Computed values

We ran r2SCAN+U+rVV10 on NiS₂O₆F₂ (P-3) and found that its average second-order on-site IFC of Ni atoms is 202 N/m, its average second-order on-site IFC of S atoms is 1310 N/m, its average second-order on-site IFC of O atoms is 418 N/m and its average second-order on-site IFC of F atoms is 228 N/m. We ran r2SCAN on potassium octafluorotantalate (K₃TaF₈) (P6₃mc) and found that its average second-order on-site IFC of K atoms is 45 N/m, its average second-order on-site IFC of Ta atoms is 728 N/m and its average second-order on-site IFC of F atoms is 132 N/m. When palladium(II) fluorosulfate (PdS₂O₆F₂) (P-3) is calculated with r2SCAN+rVV10, the average second-order on-site IFC of Pd atoms is 203 N/m, the average second-order on-site IFC of S atoms is 1251 N/m, the average second-order on-site IFC of O atoms is 395 N/m and the average second-order on-site IFC of F atoms is 222 N/m. We ran r2SCAN+rVV10 on CdZn4Te4Se (Imm2) and found that its average second-order on-site IFC of Cd atoms is 85 N/m, its average second-order on-site IFC of Zn atoms is 89 N/m, its average second-order on-site IFC of Te atoms is 124 N/m and its average second-order on-site IFC of Se atoms is 126 N/m. When brannerite-type MgV2O6 (C2/m) is calculated with r2SCAN, the average second-order on-site IFC of Mg atoms is 117 N/m, the average second-order on-site IFC of V atoms is 658 N/m and the average second-order on-site IFC of O atoms is 260 N/m. When h-yttrium indium oxide is calculated with r2SCAN, the average second-order on-site IFC of Y atoms is 211 N/m, the average second-order on-site IFC of In atoms is 300 N/m and the average second-order on-site IFC of O atoms is 178 N/m. When MnO2 (Fd-3m) is calculated with r2SCAN+U, the average second-order on-site IFC of Mn atoms is 465 N/m and the average second-order on-site IFC of O atoms is 249 N/m. When CuSb₂Xe₄F₂₀ (I-4) is calculated with r2SCAN+rVV10, the average second-order on-site IFC of Cu atoms is 237 N/m, the average second-order on-site IFC of Sb atoms is 815 N/m, the average second-order on-site IFC of Xe atoms is 203 N/m and the average second-order on-site IFC of F atoms is 141 N/m. When Na₄BaCl₆ (Cmcm) is calculated with r2SCAN+rVV10, the average second-order on-site IFC of Na atoms is 38 N/m, the average second-order on-site IFC of Ba atoms is 83 N/m and the average second-order on-site IFC of Cl atoms is 47 N/m. We ran r2SCAN+U on K₂MnF₅·H₂O (P2₁/m) and found that its average second-order on-site IFC of K atoms is 40 N/m, its average second-order on-site IFC of Mn atoms is 430 N/m, its average second-order on-site IFC of O atoms is 558 N/m, its average second-order on-site IFC of H atoms is 276 N/m and its average second-order on-site IFC of F atoms is 105 N/m. We ran r2SCAN+rVV10 on cadmium sulphide (CdS) (P6₃mc) and found that its average second-order on-site IFC of Cd atoms is 98 N/m and its average second-order on-site IFC of S atoms is 129 N/m. We ran r2SCAN+rVV10 on 1T-platinum diselenide (P-3m1) and found that its average second-order on-site IFC of Pt atoms is 286 N/m and its average second-order on-site IFC of Se atoms is 157 N/m.